Computed values

- α-cristobalite SiO2(101) with 4.9 Si-H per nm², etch step (*O)3SiH + HF(g) + NH3(g) → (*O)2SiHF + *OH + NH3(g) (HF breaking the Si-O back bond, with NH3 as the proton's relay), lateral cell size: 1.63 nm²: r2SCAN+rVV10 (remark: not checked against measurements) coadsorption energy E_coads of both reactant molecules (negative = bound) -0.98 eV, ΔE_rxn with reactants and products at infinite separation 0.02 eV, overall reaction energy at the best site identified (reactants and products both separated) -0.42 eV, reaction energy from separated reactants to adsorbed products -0.61 eV